First-principles data

amorphous InGaZnO4 cooled from the melt at 270 K/ps, In atom (bonded to 6 O; 3.53 Å from the defect) at an O vacancy (charge 0; the missing O was bonded to 1 In, 1 Ga and 2 Zn; nearest metals Zn at 1.7 Å, Zn at 1.7 Å, Ga at 1.7 Å, In at 2.4 Å and In at 3.4 Å) by HSE06 on r²SCAN geometries (remark: such values missed their lab check, which had only other elements; a learned potential made the glass; includes a lasting rearrangement of the glass; the sign means little, as η is near 1) -> QCC C_Q for In-115 -187 MHz